DFT results

B2 RuGa, 4.5 GPa / PBE / density of states N(E) averaged over approximately EF ± 0.2 eV: 0.928 states/eV per atom / average vF: 4.656 10⁵ m/s
hcp Mg / PBEsol / density of states N(E) averaged over approximately EF ± 0.2 eV: 0.425 states/eV per atom / average vF: 9.393 10⁵ m/s / G_Hill: 19.45 GPa / Hill-averaged Young's modulus: 49.85 GPa / elastic modulus C11: 62.50 GPa / elastic modulus C12: 27.09 GPa [experiment: shear modulus 17 GPa (approximate engineering value), Young's modulus 43.6 GPa, C11 59.7 GPa (hcp, single crystal, 298 K), C12 25.61 GPa (single crystal, 298 K)]
cubic TiNbMoRh (F-43m, No. 216) / PBEsol / density of states N(E) averaged over approximately EF ± 0.2 eV: 0.509 states/eV per atom / average vF: 3.382 10⁵ m/s / G_Hill: 96.32 GPa / Hill-averaged Young's modulus: 252.6 GPa / elastic modulus C11: 398.8 GPa / elastic modulus C12: 135.2 GPa
NaTl-type LiZn (Fd-3m) / PBE+D3(BJ) / density of states N(E) averaged over approximately EF ± 0.2 eV: 0.297 states/eV per atom / average vF: 10.36 10⁵ m/s
hexagonal LuAuGe (P6_3mc, No. 186) / RPBE (remark: doubtful) / density of states N(E) averaged over approximately EF ± 0.2 eV: 0.144 states/eV per atom
hexagonal ZrHfC2 (P-6m2, No. 187) / LDA / density of states N(E) averaged over approximately EF ± 0.2 eV: 0.137 states/eV per atom
tetragonal NaAlSi (P4/nmm, No. 129), 4 GPa / r2SCAN+rVV10 / density of states N(E) averaged over approximately EF ± 0.2 eV: 0.091 states/eV per atom
tetragonal CdCu2S2 (I4/mmm, No. 139) / PBE / density of states N(E) averaged over approximately EF ± 0.2 eV: 0.378 states/eV per atom
bcc Ta / PBEsol / density of states N(E) averaged over approximately EF ± 0.2 eV: 1.304 states/eV per atom / average vF: 6.130 10⁵ m/s / Drude ħω_p (rms average over x, y and z): 9.079 eV / ρ × λ (directional average): 4.135 10⁻¹⁶ Ω m² [experiment: plasma energy 6.2 eV]
AlB2-type NbB2 (P6/mmm, No. 191) / PBEsol / density of states N(E) averaged over approximately EF ± 0.2 eV: 0.330 states/eV per atom / average vF: 8.351 10⁵ m/s / G_Hill: 217.4 GPa / Hill-averaged Young's modulus: 526.2 GPa / elastic modulus C11: 616.3 GPa / elastic modulus C12: 124.2 GPa [experiment: Young's modulus 630 GPa]
TaN (P-62m) / PBE / density of states N(E) averaged over approximately EF ± 0.2 eV: 0.092 states/eV per atom
tetragonal LaRuSi3 (I4mm, No. 107) / PBEsol+SOC / density of states N(E) averaged over approximately EF ± 0.2 eV: 0.367 states/eV per atom
tetragonal HfZrMo2N4 (P4/mmm, No. 123), using the HfZrTi2N4 cell parameters / LDA / density of states N(E) averaged over approximately EF ± 0.2 eV: 0.632 states/eV per atom
tetragonal SrGa4 (I4/mmm, No. 139) / r2SCAN / density of states N(E) averaged over approximately EF ± 0.2 eV: 0.185 states/eV per atom
MoZrTiN3 (I4mm) / r2SCAN / density of states N(E) averaged over approximately EF ± 0.2 eV: 0.454 states/eV per atom
hexagonal TiB2 / r2SCAN / density of states N(E) averaged over approximately EF ± 0.2 eV: 0.119 states/eV per atom
rocksalt ScN / revPBE / density of states N(E) averaged over approximately EF ± 0.2 eV: 0.021 states/eV per atom
hexagonal CdAuSn (P6_3/mmc, No. 194) / r2SCAN+rVV10 (remark: doubtful) / density of states N(E) averaged over approximately EF ± 0.2 eV: 0.337 states/eV per atom
CaCu5 (P6/mmm), on the lattice of YCu5 / AM05 / density of states N(E) averaged over approximately EF ± 0.2 eV: 0.417 states/eV per atom
hexagonal Ta2MoN3 (P-6m2, No. 187), using the W2MoN3 cell parameters / LDA / density of states N(E) averaged over approximately EF ± 0.2 eV: 0.344 states/eV per atom
Pt (Fm-3m), at 10 GPa / LDA / density of states N(E) averaged over approximately EF ± 0.2 eV: 1.658 states/eV per atom / average vF: 4.612 10⁵ m/s
B2 MgAg (Pm-3m, No. 221) / PBE / density of states N(E) averaged over approximately EF ± 0.2 eV: 0.288 states/eV per atom / average vF: 12.61 10⁵ m/s
TaO (Pm-3m) / SCAN / density of states N(E) averaged over approximately EF ± 0.2 eV: 0.261 states/eV per atom
tetragonal IrO2 (P4_2/mnm, No. 136), (001) biaxial strain, ε = +2.4% / PBEsol / density of states N(E) averaged over approximately EF ± 0.2 eV: 0.505 states/eV per atom / Drude ħω_p (rms average over x, y and z): 3.823 eV / ab-plane unscreened plasma frequency: 4.165 eV / ωp ∥ c: 3.028 eV / ρ × λ (directional average): 12.10 10⁻¹⁶ Ω m² / basal-plane resistivity scaling figure of merit (ρ0λ): 10.64 10⁻¹⁶ Ω m²